Calculated properties

Cs₂B₁₂H₁₂ (space group Fm3̄), (111) surface plane, outermost layer 3 H, subsurface Cs
functional: r2SCAN
tensile surface stress averaged over directions: 0.1 N/m

Sc₄TeSe (space group P2₁/m), (101̄) surface plane, outermost layer Te, subsurface Sc
functional: r2SCAN
tensile surface stress averaged over directions: 1.2 N/m